FeBi2F8 [C2/m] was studied in DFT (r2SCAN), where its largest spin moment on one atom equals 3.530 μB.

C24H28N2O4 [C2/c, monoclinic] was studied in mTASK, where its calculated smallest direct gap equals 2.281 eV.